Calculations on Cs2ICl (P4/mmm) with LDA (remark: doubtful: the cell and its end members may not have kept one structure) yield a mixing energy relative to CsCl and CsI in the Pm-3m structure of 53.81 meV/atom.